When the ordered Ga0.5Al0.5P (010) surface (Pmc2_1) (20.0 Å thick film) is calculated with DFT (r2SCAN), the IP is 5.6 eV. We ran DFT-PBEsol on Ga5AlSb6 (C222) and found that its E_form is -0.1 eV atom⁻¹.